Simulation summary

- F-decorated O vacancy near the interface of amorphous La2O3 on amorphous SiO2, in the amorphous La2O3, 0.5 Å away from interface 1: HSE06 (remark: one site in one model; includes a wider rearrangement of the stack; not checked against measurements) binding energy (positive if bound) relative to interstitial F 4.8 Å into the amorphous SiO2 (Fermi level at the CBM of amorphous La2O3) 1.19 eV